| Compound | Space group | Case | Functional | Remark | Result |
|---|---|---|---|---|---|
| Cl-covered Ge(001)-2×1 | - | reaction H(g) + Cl* → HCl(g) (abstraction by a radical) at a surface Sn atom next to Ge, 2.56 nm² cell | HSE06-D3(BJ)//r2SCAN+rVV10 | not checked against measurements | E_ads before reaction (negative = bound) -0.03 eV; net reaction energy including product desorption, from separated reactants to separated products -1.07 eV; E(adsorbed products) − E(separated reactants), before desorption -1.37 eV; product desorption energy 0.30 eV |
| ZnSe (zinc monoselenide) | - | Ag(Zn), charge -1, atom: Zn with 4 Se at 2.40 to 2.47 Å, 4.0 Å from the defect | PBEsol ΔSCF on r2SCAN geometries | such values missed their lab check, which had only other elements | Zn 2p core-level binding energy shift from the defect-free crystal -0.39 eV |
| otherwise H-passivated (110) surface of Si | - | band of the wag of GeH2 bonded to Ge and Si (mixed with the bend of SiH bonded to three Si; one mode per cell) at the reacting site after the step Ge2H6(g) → Ge2H5* + H* (at two bonded surface atoms (bare Si and bare Si)), 1.3 nm² surface cell | r2SCAN+rVV10 | not checked against measurements; the product may have lower forms | IR intensity per cell with the field normal to the surface 40 km/mol |
| InP (indium monophosphide) | F-43m, No. 216 | V_P defect at the pure-edge Lomer dislocation with P core, Burgers vector 1/2⟨110⟩, line along ⟨110⟩, glide plane (001), core structure: 5/7 ring, one defect per 16.7 Å of line | HSE06 on r2SCAN geometries | not checked against measurements; the crystal between the cell's cores is strongly sheared | lowest-formation-energy charge state in the dislocation core, E_F at midgap 1 e; equilibrium charge state q in the bulk for E_F = E_VBM + E_g/2 1 e; ε(+3/+1) − E_VBM in the bulk 0.28 eV; ε(+1/-1) − E_VBM in the bulk 1.07 eV |
| outward diffusion of O at the TiN(100) surface | - | 1.4 O atoms/nm², from its most stable site 2.15 to 4.3 Å deep to that up to 2.15 Å deep | BEEF-vdW on rescaled rev-vdW-DF2 geometries | not checked against measurements | E_a (overall, without ZPE) 1.88 eV |
| amorphous Al2O3 capped with amorphous ZrO2 | - | O vacancy (charge -2; 4.2 Å into the amorphous ZrO2 from the interface; nearest its centre are Zr at 2.0 Å, Zr at 2.1 Å and O at 2.2 Å) in a stack | PBEsol on HSE06 geometries | atoms' shifts narrowly missed their lab check; one small model of the interface | Zr 3d ΔBE due to the defect (initial state, single atom, r = 3.3 Å from the defect centre) -0.75 eV; O 1s ΔBE due to the defect (initial state, single atom, r = 3.3 Å from the defect centre) -0.12 eV; change in O 1s binding energy on introducing the defect (initial-state model, single atom, lower in value of 2 kinds of site 3.6 Å from the defect centre) -0.28 eV; initial-state O 1s core-level shift (CLS) in binding energy due to the defect for a single atom at 3.6 Å from its centre (higher in value of 2 inequivalent sites there) -0.16 eV; O 1s ΔBE due to the defect (initial state, single atom, r = 3.7 Å from the defect centre) -0.27 eV |
| chlorine-covered α-cristobalite SiO2(101) at 4.9 Cl atoms/nm² | - | etch step (*O)2SiCl2 + Cl2(g) → (*O)SiCl3 + *OCl (Cl2 breaking the Si-O back bond; once the site has reacted with 1 HCl), cell area 1.63 nm² | HSE06-D3(BJ)//r2SCAN+rVV10 | not checked against measurements | adsorption energy E_ads before reaction (negative = exothermic) -0.29 eV; ΔE_rxn from isolated reactants to product 1.29 eV |
| PdCl2 (bulk) | Pnnm | etch reaction PdCl2(s) + 2 PMe3(g) → PdCl2(PMe3)2(g) | r2SCAN+rVV10 | - | overall reaction energy per atom removed -2.23 eV |
| h-BN | P63/mmc | Al on B's site next to Be on B's site, at the measured lattice, charge -1, atom: N with 2 B at 1.44 to 1.67 Å, 1 Be at 1.62 Å and 1 Al at 1.77 Å, part of the defect | PBEsol ΔSCF on r2SCAN geometries | such values missed their lab check | N 1s core-level binding energy shift from the defect-free crystal -1.81 eV |
| ZrCp(NMe2)3 adsorbed on Ge(100)-(2×1), with one OH and one H on each dimer, and every OH on the same side of the row | - | intact molecule, surface coverage 0.78 nm^-2 | rev-vdW-DF2//r2SCAN+rVV10 | not checked against measurements; at best metastable, as a reacted form is lower in r2SCAN+rVV10 | adsorption energy (negative if bound) -0.97 eV |
| AlSb | F-43m | Ag on Al's site | HSE06 | this charge state isn't settled | d_min(Ag–Sb), q = +1 2.68 Å; Ag displacement from the ideal lattice site, charge state +1 0.01 Å |
| amorphous Ga-Zn oxide (Ga:Zn = 1:1) | - | O atom (bonded to 2 Ga and 1 Zn; 3.03 Å from the defect) at an O vacancy (charge +2; the missing O was bonded to 3 Ga; nearest metals Ga at 1.8 Å, Ga at 2.2 Å, Ga at 2.5 Å, Zn at 2.9 Å and Zn at 3.8 Å) | HSE06 on r2SCAN geometries | such values missed their lab check; a learned potential made the glass; includes a lasting rearrangement of the glass | C_Q(¹⁷O) -4.93 MHz |
| wurtzite GaN co-doped with Be (4.17% of cation sites) and Zr (4.17% of cation sites) | - | zero stress, one Ga44Be2Zr2N48 special quasirandom structure (SQS) | HSE06 | the same calculation in r2SCAN+rVV10 missed its lab check | ε∞ (E ⊥ c) 5.18; optical dielectric constant along the c-axis 5.33 |
| (0001) face of bare titanium | - | ordered monolayer of the amine C4H11N (R-NH2 → RNH2*, R = butyl), surface density 5.39 molecules per nm², 2 in each cell | optB88-vdW on rev-vdW-DF2 geometries | this kind of calculation missed its lab check; r2SCAN+rVV10's magnetism here may be an artefact; such changes were mostly too negative; noisy by about 0.05 eV; without spin, though the layer may be magnetic; its size may be too small, as electrons may leak into the layer | WF shift vs. uncoated substrate -2.87 eV |
| amorphous indium-zinc oxide (5:1 In:Zn) | - | 13 O atoms (those within 4 Å of the defect) at an O vacancy holding one H (charge +1; as H on metal; the missing O was bonded to 3 In and 1 Zn; nearest metals In at 2.1 Å, In at 2.2 Å, In at 2.6 Å, Zn at 3.3 Å and In at 3.4 Å) | r2SCAN | not checked against measurements; a learned potential made the glass; without the cell's charged background, about 0.2 eV higher per unit of positive charge | site-averaged initial-state O 1s CLBE shift relative to the same sites without the defect 0.00 eV |
| reaction of SiF(OCH3)3 with CH3OH to form Si(OCH3)4 and HF in the gas phase | - | - | ωB97X-D3(BJ) | - | new Si–O bond length in the first product 1.63 Å; BO_Mayer(Si–O) of the new bond in product 1 1.21; Si Hirshfeld charge (first product) 0.55 e; distance between the newly bonded H and F atoms in the second product 0.93 Å; Mayer bond order of the second product's new hydrogen–fluorine bond 0.97 |
| AlN (aluminium nitride) | - | Ga(Al)-Li(Al) associate, charge +1, spin 3/2, about Cs symmetry, nucleus: Al with 4 N at 1.87 to 1.89 Å, 1.89 Å from the atom with the most spin, mean of 2 alike | HSE06 | - | aluminum-27 nuclear quadrupole coupling eQV_zz/h 3.99 MHz; asymmetry parameter η 0.46; net unpaired spin inside the atomic Voronoi polyhedron -0.003 electrons; local s-channel spin population (PAW-sphere projection) -0.003 electrons; net p-electron spin within the atom's projector augmented-wave sphere -0.005 electrons; d contribution to the site's PAW-sphere spin magnetisation 0.004 electrons |
| 4H-carborundum | - | Gd(C), 4H structure, gadolinium relaxes away from the quasi-cubic carbon site, net charge +2, 1 electron unpaired, 1 × 10^20 defects/cm^3, ignoring scattering by free carriers | r2SCAN + T-matrix and Boltzmann transport | this method missed its lab check on dopants that give free carriers; leaves out scattering by the defect's spin or reorientation | average phonon-defect scattering rate at 2 THz due to the mass difference only 2.8 ns⁻¹; average phonon-defect scattering rate at 3 THz due to the mass difference only 28 ns⁻¹; average phonon-defect scattering rate at 4 THz due to the mass difference only 350 ns⁻¹; average phonon-defect scattering rate at 6 THz due to the mass difference only 190 ns⁻¹; average phonon-defect scattering rate at 8 THz due to the mass difference only 68 ns⁻¹; average phonon-defect scattering rate at 12 THz due to the mass difference only 79 ns⁻¹ |
| GaN (gallium mononitride) | - | Sc(Ga)-V(N) associate, charge +2, spin 1/2, about Cs symmetry, nucleus: Ga with 4 N at 1.92 to 1.98 Å, 6.35 Å from the atom with the most spin, mean of 2 alike | HSE06 | rough, as it's sensitive to the k-mesh; the isotropic part lacks core polarization | ⁶⁹Ga A-tensor eigenvalue of least magnitude 18.0 MHz; ⁶⁹Ga principal hyperfine coupling constant (second largest in magnitude) 18.4 MHz; largest-magnitude principal value of the ⁶⁹Ga hyperfine tensor 22.4 MHz |
| AlH(CH3O)* → Al(CH3O)* + H* on the Al-terminated D0₂₃ ZrAl3(110) surface | - | - | harmonic transition-state theory on optB88-vdW//rev-vdW-DF2 | the same calculation in rev-vdW-DF2 missed its lab check on barriers | log10 of the forward rate constant in s⁻¹ at 200 °C 6.5; log10 of the forward rate constant in s⁻¹ at 300 °C 7.6; log10 of the forward rate constant in s⁻¹ at 400 °C 8.4; log10 of the backward rate constant in site⁻¹ s⁻¹ at 300 °C and unit coverages 11.9 |
| SiHCl3 adsorption on clean P4_2/mnm SnO2(110) | - | intact molecule, surface coverage 0.78 nm^-2 | r2SCAN+rVV10 | at best metastable, as a reacted form is lower in r2SCAN+rVV10 | substrate deformation energy E_def,sub 0.07 eV; E_def(adsorbate) 0.07 eV; E_int between the deformed adsorbate and surface -1.25 eV; non-local dispersion part of the adsorption energy -0.42 eV; change in zero-point energy upon adsorption 0.02 eV; harmonic wavenumber of the highest-frequency adsorbate mode 2362 cm⁻¹ |
| C substituting for O, with H added, near the a-Al2O3/a-InGa3Zn2O8 interface | - | at a depth of 1.0 Å in amorphous InGa3Zn2O8 from interface 1 | HISS | one site in one model; a metastable level in HSE06; the glass itself may hold the carrier; the passivant doesn't stay bonded at the defect; includes a wider rearrangement of the stack; an unsure charge correction; its depth differs with its charge; the same calculation in HSE06 missed its lab check | E_t − E_v (+3/+2), a-InGa3Zn2O8 3.30 eV |
| hydroxylated (-111) facet of m-HfO2 bearing 2.3 terminal and 2.3 bridging OH groups plus 2.3 adsorbed H2O per nm² | - | surface O atom (bonded to H and Hf, and to Hf of the adsorbate; accepting an H bond from O; 0.3 Å below the adsorbate-free surface's top heavy atom) beside intact adsorbed Hf(NMe2)4, coverage = 0.76/nm2 | r2SCAN ΔSCF on r2SCAN+rVV10 geometries | its lab check passed, but had no case like this; at best metastable, as a reacted form is lower; a bond of the surface opens | binding energy E_b of the oxygen 1s level with respect to the vacuum level of the surface without adsorbates (calibrated to one measured line) 536.07 eV; O 1s BE shift from the substrate signal 1.34 eV; initial-state contribution to the substrate-referenced oxygen 1s binding-energy shift 0.60 eV; final-state relaxation term in BE(O 1s) − BE(substrate O 1s) 0.74 eV |
| m-zirconium(IV) oxide | - | Ir(Zr), total magnetization (μB): 1 for q = -4, 0 for q = -5 | r2SCAN | it has rearranged away from the named sites; one charge is never the lowest (negative U); such values missed their lab check | Franck–Condon relaxation energy in charge state -4 after a vertical transition from charge state -5 0.97 eV; Huang–Rhys factor on the q = -4 potential energy surface, starting from the q = -5 structure 34; energy of the effective phonon mode at charge -4, 1D configuration coordinate for the -4/-5 transition 23 meV; Franck–Condon relaxation energy in charge state -5 after a vertical transition from charge state -4 0.94 eV; Huang–Rhys factor on the q = -5 potential energy surface, starting from the q = -4 structure 33; energy of the effective phonon mode at charge -5, 1D configuration coordinate for the -4/-5 transition 22 meV |
| initially clean Al(100) with 3.1 F atoms added per nm² | - | recoil ejection of AlF from the surface, whole AlF group kicked away from the surface along its normal, ligands shared with neighbours included, 7 Al-Al and 1 F-Al surface bonds, Al 3.82 Å below the topmost atom, 1.27 nm² slab cell at 0 K, single trajectory, 5.907 eV recoil, fragment = kicked atoms and clinging ligands, less whatever has broken away | r2SCAN molecular dynamics | - | total on-site magnetic moment of the departing fragment's atoms at 155.12 fs 0.00 μB; total on-site magnetic moment of the departing fragment's atoms at 194.35 fs 0.00 μB; total on-site magnetic moment of the departing fragment's atoms at 249.92 fs 0.00 μB; total on-site magnetic moment of the departing fragment's atoms at 312 fs 0.00 μB; total on-site magnetic moment of the departing fragment's atoms at 347.32 fs 0.00 μB |
| OsAl | Pm-3m, No. 221 | free-standing (111) slab, 1.82 nm thick,, conduction along [1-21] at 300 K, 21 layers of atoms, each face ending in aluminum | RPBE on rescaled r2SCAN geometries | not checked against measurements | Sharvin conductance per unit width 18.5 G₀/nm; ballistic conductance normalised to cross-sectional area 0.779 ×10¹⁵ S/m²; bulk-normalized ballistic conductance per area 0.581; relative conductivity σ/σ_bulk (constant-τ approximation, same τ for both) 0.316 |
| zero-bias junction of FE Hf0.5Zr0.5O2(001) (Pca2_1) with Ti-terminated TiN(111) on both sides | - | 8 cation planes thick, ordered alloy, rock-salt TiN strained to fit the film, abrupt single-domain model, polarization counted from cubic fluorite, with 1/2 O added and 1/2 H added for each outermost cation at its top interface, polarized away from the top interface | PBEsol on r2SCAN+rVV10 geometries | not checked against measurements; the film became distorted at an interface; the reference film became distorted at an interface | top-contact Schottky barrier for electrons minus that of the stoichiometric contact -0.12 eV |
| vapor-phase exchange reaction of ReF6 with SiH3N(CH3)2 yielding Re(N(CH3)2)F5 and SiH3F | - | - | ωB97M-V on a saddle from the learned potential OrbMol-v2 | not checked against measurements; DFT didn't confirm this saddle; strong spin-orbit coupling is left out | electronic energy of the doublet transition state relative to the separated reactants -22.8 kJ mol⁻¹ |
| B-diniobium pentoxide | - | B(O), 8f position, CN = 2 (Nb), average neighbour distance 1.94 Å | r2SCAN | - | boron Bader net charge at a total defect charge of +5 2.44 e; boron Bader net charge at a total defect charge of +4 2.43 e |
| amorphous indium-zinc oxide (1:1 In:Zn) | - | Zn atom (bonded to 4 O; 2.30 Å from the defect) at interstitial H (charge -1; as a hydroxyl; nearest metals Zn at 2.3 Å, In at 2.5 Å, Zn at 2.5 Å, Zn at 2.7 Å and In at 3.0 Å) | r2SCAN | not checked against measurements; a learned potential made the glass; it may ionize in a larger cell; metals trap two of the electrons, and in HSE06 such forms are almost never as stable as charge +1; includes a lasting rearrangement of the glass; without the cell's charged background, about 0.2 eV higher per unit of positive charge; with the core hole its sign may differ | initial-state Zn 1s binding energy relative to the average for zinc in the defect-free film 0.19 eV; initial-state contribution to the Zn 1s binding energy shift, referenced to the same atom with no defect present 0.17 eV |
| lone tungsten atom on rhodium (111) carrying 25% of a monolayer of nitrogen | - | - | r2SCAN+rVV10 | this method missed its lab check on metal adatoms; the slab's magnetism may be an artefact; the added element's arrangement is assumed | adsorption energy relative to the free atom (negative = bound) -8.037 eV |
| reaction Ru(CH2CHCHCH2)(PhEt)* → Ru(CH2CHCCH2)(PhEt)* + H* on Ru(10-15) precovered with 5.9 CO per nm² | - | 1.69 nm² cell, PhEt: ethylbenzene | r2SCAN+rVV10//rev-vdW-DF2 | the same calculation in rev-vdW-DF2 missed its lab check on clean surfaces' barriers; any barrier to entering the layer is left out | transition-state energy relative to the gas-phase reactant -3.87 eV |